{"compound": "the reaction CH3CH2CH2CH* → CH3CH2CH2C* + H* on Ru(0001)", "method": "rev-vdW-DF2", "remark": "this method missed its lab check", "reaction barrier measured from the adsorbed reactant [eV]": 0.02}